Calculations on ordered CuIn0.5Al0.5Te2 (#121) with r2SCAN + spin-orbit coupling (remark: The undoped crystal's own electrons and holes change the coefficient by 10 μV/K or more up to 10¹⁸ per cm³ at 600 K and up to 10¹⁹ at 900 K, and the second set's often at heavier doping and lower temperature too. Those values, of which some even have their sign reversed, hang on the gap, and on giving electrons and holes the same relaxation time. r2SCAN usually makes a gap too narrow. HSE06 gives these bands a gap of 1.00 eV) yield a undoped Seebeck coefficient (a, 300 K) of -420 μV/K, a undoped Seebeck coefficient (a, 600 K) of -247 μV/K, a undoped Seebeck coefficient (a, 900 K) of -182 μV/K, a undoped Seebeck coefficient (c, 300 K) of -229 μV/K, a undoped Seebeck coefficient (c, 600 K) of -108 μV/K and a undoped Seebeck coefficient (c, 900 K) of -43 μV/K.
Calculations on SnSbF5 (#9) with r2SCAN yield a largest shear thickness coupling k2 of 23.7 %, a largest clamped film e31f of 0.59 C/m² and a largest harvesting figure of 2.0 GPa.
Calculations on Ba6Te5S (#12) with r2SCAN and r2SCAN+rVV10 yield an electronic permittivity of 5.27, an ionic permittivity of 6.80, a refractive index of 2.29, a birefringence of 0.002, a reflectance below the gap of 0.154 and an electronic polarisability of 69.5 Å³ per formula unit.
Calculations on Bi3Sr (#221) with r2SCAN+rVV10 yield a formation energy of -0.51 eV/atom.
With HSE06 + spin-orbit coupling, we obtain for GaCuTeSe (#24) a undoped carriers of each sign (600 K) of 2.8e+14 per cm³ and a undoped carriers of each sign (900 K) of 2.2e+16 per cm³.
With r2SCAN+rVV10 and r2SCAN, we obtain for NbAg3Te2Se2 (#35) (remark: signs depend on the cell's orientation) a piezoelectric stress coefficient (e15) of -0.09 C/m², a piezoelectric stress coefficient (e24) of 0.10 C/m², a piezoelectric stress coefficient (e31) of -0.04 C/m², a piezoelectric stress coefficient (e32) of 0.10 C/m² and a piezoelectric stress coefficient (e33) of 0.03 C/m².
With r2SCAN+U, we obtain for VO (Pmmn) (at 300 K) a lattice thermal conductivity of 63 W/(m K), an isotopically pure lattice thermal conductivity of 63 W/(m K), a lattice thermal conductivity in 100 nm grains of 32 W/(m K), a lattice thermal diffusivity of 19 mm²/s, an isochoric heat capacity of 3.26 MJ/(m³ K) and a heat capacity weighted anharmonic linewidth percent of frequency of 0.54.
Calculations on La4N2S3 (#15) (at 300 K) with r2SCAN yield a frequency below which heat is carried (50%) of 39 cm-1 and a frequency below which heat is carried (90%) of 197 cm-1.
With r2SCAN + spin-orbit coupling, we obtain for holes in the valence band of SrSi2 (#212) (remark: The undoped crystal's own electrons and holes change the coefficient by 10 μV/K or more up to 10²⁰ per cm³ at 300 K, up to 10²⁰ at 600 K and up to 10²⁰ at 900 K, and the second set's often at heavier doping and lower temperature too. Those values hang on the overlap, and on giving electrons and holes the same relaxation time. r2SCAN can close a real gap. HSE06 gives these bands a gap of 0.05 eV) a highest power factor over relaxation time (300 K) of 11 ×10¹⁰ W/(m K² s), a highest power factor over relaxation time (600 K) of 25 ×10¹⁰ W/(m K² s) and a highest power factor over relaxation time (900 K) of 30 ×10¹⁰ W/(m K² s).
With r2SCAN, we obtain for CdBeGe2As4 (#82) a formation energy of -0.16 eV/atom.
With r2SCAN, we obtain for Bi3CuZr5 (#193) a mean on site force constant (Zr) of 133 N/m, a mean on site force constant (Cu) of 80 N/m and a mean on site force constant (Bi) of 147 N/m.
With r2SCAN, we obtain for 18H-SiC a mean on site force constant (Si) of 420 N/m and a mean on site force constant (C) of 406 N/m.
With r2SCAN, we obtain for ZnLiBO3 (#2) (remark: has imaginary modes) an electronic permittivity of 2.93, a refractive index of 1.71, a birefringence of 0.082, a reflectance below the gap of 0.069, an electronic polarisability of 5.51 Å³ per formula unit and a highest polar longitudinal frequency of 1398 cm-1.
With r2SCAN, we obtain for NdLiP4O12 (#15) (at 600 K) a lattice thermal conductivity within one 100 nm grain (a) of 1.6 W/(m K), a lattice thermal conductivity within one 100 nm grain (b) of 1.7 W/(m K) and a lattice thermal conductivity within one 100 nm grain (c) of 1.4 W/(m K).
With HSE06 + spin-orbit coupling, we obtain for ScSbSe3 (#11) a undoped Seebeck coefficient (600 K) of 86 μV/K and a undoped Seebeck coefficient (900 K) of 68 μV/K.
Calculations on TiMgSiO5 (#9) with r2SCAN yield a rms displacement at 298 K (Mg, a) of 0.091 Å, a rms displacement at 298 K (Mg, b) of 0.070 Å, a rms displacement at 298 K (Mg, c) of 0.102 Å, a rms displacement at 298 K (Ti, a) of 0.068 Å, a rms displacement at 298 K (Ti, b) of 0.070 Å and a rms displacement at 298 K (Ti, c) of 0.073 Å.